{"compound": "beta-silicon nitride", "system": "substitutional iridium on the silicon site, charge +1, no free-carrier scattering, 1e20 defects/cm³, 300 K, relaxation-time approximation", "method": "HSE06 (partly with r²SCAN force constants) + T-matrix and Boltzmann transport", "remark": "the same calculation in r2SCAN missed its lab check on dopants that give free carriers; the defect's scattering is probably a little low; this method makes the pure crystal's conductivity far too high", "frequency below which phonons contribute 50% of κL [THz]": 6.1, "MFP at the 50% point of the phonon thermal conductivity accumulation function [nm]": 33}